LaYO4 (space group Cm, #8) by r2SCAN+D3(BJ) → computed electronic band gap 4.13 eV